Calculated properties

Compound, Method, Remark, "ETS − EIS, with the adsorbed reactant as initial state [eV]"
AlClI(a) → AlCl(a) + I(a) on Al3Sc(111)-Al/Sc, rev-vdW-DF2, this method missed its lab check, 0.03